Compound, Space group, System, Method, Remark, Result
process S(O)2(OH)(OOH) + GeH(GeH3)3 → H2SO4 + GeH(GeH3)2(OGeH3) in the aqueous phase, -, "undissociated solutes at 1 mol L⁻¹ in pure water, no explicit solvent molecules", ωB97M-V/SMD//B3LYP-D4, checked against only a few measurements, Gibbs energy of reaction at 25 °C -357.6 kJ/mol; electronic energy of reaction -360.2 kJ/mol
SrTiO3 glass, -, "reaction Sr-O + H2 → Sr-H + H-O of one molecule with one Sr-O bond, one representative site: d(Sr–O) = 2.48 Å, attacked Sr neighbors 6 O, leaving O neighbors 1 Ti + 3 Sr, ∠Sr–O–X = 99°, 110°, 149° from this bond", r2SCAN+rVV10, not checked against measurements; a learned potential made the glass; other bonds change too; the search is unsure in glasses with a metal, energy of the molecule beside the bond before it reacts (relative to the free gas and the empty glass) 0.52 eV
HZO, #7, "Ta_Hf-V_O associate, polar orthorhombic phase, Hf and Zr in alternate (001) planes, charge 0, spin 1/2, on the O site with 2 Hf and 2 Zr at a mean 2.19 Å, about C1 symmetry, nucleus: O with 2 Hf at 2.03 to 2.13 Å and 1 Zr at 2.16 Å, 3.5 Å from the atom with the most spin", DD-PBE0 on HSE06 geometries, -, isotropic ¹⁷O hyperfine coupling a -4.11 MHz; axial ¹⁷O hyperfine coupling b (A∥ = a + 2b) -1.56 MHz; quadrupole coupling eQVzz/h of ¹⁷O 1.35 MHz; net spin on the atom (in its Voronoi cell) 0.017 electrons
surface-bound AlH3 on aluminum-terminated Ni2Al3(10-11), -, -, detailed balance with unit sticking on rev-vdW-DF2, this method missed its lab check on binding energies, log10 of the desorption rate constant in s⁻¹ (200 °C) -7.5; log10 of the desorption rate constant in s⁻¹ (300 °C) -3.2; log10 of the desorption rate constant in s⁻¹ (400 °C) -0.3
the aqueous cleavage of the Si-O bond of Si(OH)2-O in the ring Si(OH)2O(SiH2O)3 (a cluster model of SiO2) by H2PO4⁻, -, "3 further explicit waters, etchant at 1 mol/L, associative path", r2SCAN-D4/SMD//B3LYP-D4, "this method missed its lab check; in ωB97M-V/SMD it lies below a neighboring minimum, so is no barrier from that side", "Gibbs energy of the third transition state relative to the separated reactants (Si-O breaks, 25 °C) 64.9 kJ/mol"
IGZO, #10, "Sn_Ga-V_In associate, ordered cation arrangement, at the In site with 6 O nearest neighbours, mean distance 2.19 Å, net magnetization 1 μB in charge state -1 and 0 μB in charge state -2", HISS, the same atoms are lower as another defect; this method missed its lab check, transition level above valence band (-1/-2) 1.81 eV; transition level below conduction band (-1/-2) 2.23 eV
"thermal ALD process for MoSi2 with a Mo(PF3)6 dose, then a Si2H6 dose, on Mo/Si-terminated tetragonal MoSi2(110)", -, "doses: 10 Pa for 2 s then 100 Pa for 10 s, with 5 s purges", a mean-field microkinetic model on optB88-vdW//rev-vdW-DF2 (worse than guessing on published processes), "this model missed its lab check; no growth of MoSi2; that may be false, as this functional puts deposition too far uphill", net Mo growth per cycle (100 °C) 0.00 atoms/nm²; net Si growth per cycle (100 °C) 0.00 atoms/nm²; net Mo growth per cycle (200 °C) 0.00 atoms/nm²; net Si growth per cycle (200 °C) 0.00 atoms/nm²; net Mo growth per cycle (300 °C) 0.00 atoms/nm²; net Si growth per cycle (300 °C) 0.00 atoms/nm²
additional H atom in a-W36Si14N50, -, "one model cell, minimum-energy site, neighbouring W (1.86, 1.91 Å) and N (2.45 Å), no ZPE", RPBE on rescaled r2SCAN geometries, "not checked against measurements; a site's energy may be too low, if the glass itself settled; a learned potential made the glass", "solution energy at the most stable site (per atom, from H2 gas) -0.58 eV"
Ga on W's site in amorphous Ru46W28N26, -, mean over sites, r2SCAN meta-GGA, not checked against measurements; a learned potential made the glass; only 1 site gave a value; sites were chosen for an easy hop of the host's atom, binding energy to a neighbouring W vacancy (positive if they attract) -0.75 eV; activation energy of the vacancy hop relative to W's own (barrier difference less binding) -0.33 eV
"W(NtBu)2(NMe2)2 adsorbed on 4H-SiC(0001), with one H on each top Si atom", -, "molecular adsorption, coverage 0.64 nm⁻²", r2SCAN+rVV10, -, deformation energy of the surface 0.00 eV; deformation energy of the adsorbate 0.01 eV; interaction energy of the deformed adsorbate and surface -0.62 eV; nonlocal dispersion term of the adsorption energy -0.58 eV
gaseous Sn(O2CH), -, name: (formato)tin, binary-encounter-Bethe (BEB) theory on G0W0 levels//ωB97X-D3(BJ), not checked against measurements, total electron-impact ionization cross section at 8 eV 0.276 Å²; total electron-impact ionization cross section at 10 eV 0.820 Å²; total electron-impact ionization cross section at 12 eV 1.40 Å²; total electron-impact ionization cross section at 15 eV 2.52 Å²; total electron-impact ionization cross section at 20 eV 4.44 Å²; total electron-impact ionization cross section at 30 eV 7.05 Å²
"aqueous cleavage of the Ge-Si bond of Ge(OH)2-Si on an edge of a ten-atom cage cut from silicon and capped with H, as on a (100) face, with Si elsewhere (a cluster model of SiGe) by HF", -, "plus 3 explicit H2O, etchant conc. 1 M, proceeding associatively", ωB97M-V/C-PCM//B3LYP-D4, this method missed its lab check, "Gibbs energy of the reactant complex relative to the separated reactants (25 °C) 10.9 kJ/mol; Gibbs energy of the first transition state relative to the separated reactants (Ge-F forms, 25 °C) 66.7 kJ/mol; Gibbs energy of the first intermediate relative to the separated reactants (adduct, 25 °C) 58.5 kJ/mol; Gibbs energy of the second intermediate relative to the separated reactants (with the bond broken and a new group on the center, 25 °C) 130.7 kJ/mol; Gibbs energy of the third transition state relative to the separated reactants (2 H transfers, 25 °C) 133.9 kJ/mol; Gibbs energy of the product complex relative to the separated reactants (25 °C) -5.1 kJ/mol"